Calculations on Nb3 O8 W1 (C2/m, monoclinic) (-1.5% strain applied along the [010] axis) with PBEsol yield a cell parameter a of 9.931 Å, a unit-cell parameter b of 5.556 Å, a c lattice constant of 4.959 Å, a mass density of 7.167 g/cm^3, an average nearest-neighbor distance of 1.998 Å and a minimum first-shell coordination distance d_min of O of 1.961 Å.

With PBE, we obtain for Al1 In2 N3 (Cmc21, orthorhombic) (+1% (001) biaxial strain) a cell parameter a of 3.435 Å, a unit-cell parameter b of 18.09 Å, a c lattice constant of 5.474 Å, a mass density of 5.832 g/cm^3, an average nearest-neighbor distance of 2.048 Å and a minimum first-shell coordination distance d_min of Al of 1.912 Å.

With r2SCAN, we obtain for C1 N2 Nb1 Ta1 V1 (Amm2, orthorhombic) (+3% (010) biaxial strain) a cell parameter a of 5.819 Å, a unit-cell parameter b of 8.858 Å, a c lattice constant of 5.270 Å, a mass density of 8.922 g/cm^3, an average nearest-neighbor distance of 2.074 Å and a minimum first-shell coordination distance d_min of Ta of 2.188 Å.

With PBEsol, we obtain for PbSnO2Te (I4mm) a cell parameter a of 3.778 Å, a c lattice constant of 13.49 Å, a mass density of 8.377 g/cm^3 and an average nearest-neighbor distance of 2.421 Å.

In the lab, unstrained ZnO (wurtzite, P63mc) shows a = 3.249, c = 5.207 Å (298 K, natural zincite). In the lab, unstrained ZnO (zincite, P63mc) shows a density of 5.67 g/cm³. Calculations on zincite (zinc oxide) (+2.4% strain applied along the [0001] axis) with PBE yield a cell parameter a of 3.263 Å, a c lattice constant of 5.433 Å, a mass density of 5.394 g/cm^3, an average nearest-neighbor distance of 2.008 Å, a minimum first-shell coordination distance d_min of O of 2.008 Å and a longest O–neighbour distance in the first coordination sphere of 2.022 Å.

With PBEsol, we obtain for Li1 Sn1 Sr1 (P63/mmc, hexagonal) (+1% (0001) biaxial strain) a cell parameter a of 5.114 Å, a c lattice constant of 14.73 Å, a mass density of 4.247 g/cm^3, an average nearest-neighbor distance of 3.114 Å, a minimum first-shell coordination distance d_min of Li of 2.963 Å and a longest Li–neighbour distance in the first coordination sphere of 2.963 Å.

With PBEsol, we obtain for Co3 Fe1 Ni3 Pt1 (Pmm2, orthorhombic) (-1.2% strain applied along the [010] axis) a cell parameter a of 2.547 Å, a unit-cell parameter b of 7.990 Å, a c lattice constant of 4.386 Å, a mass density of 11.23 g/cm^3, an average nearest-neighbor distance of 2.438 Å and a minimum first-shell coordination distance d_min of Co of 2.401 Å.

With PBE, we obtain for Cd1 Mg1 O6 Zn4 (P3m1, trigonal) (-0.8% (0001) biaxial strain) a cell parameter a of 3.303 Å, a c lattice constant of 16.36 Å, a mass density of 5.312 g/cm^3, an average nearest-neighbor distance of 2.005 Å, a minimum first-shell coordination distance d_min of Zn of 1.974 Å and a longest Zn–neighbour distance in the first coordination sphere of 2.017 Å.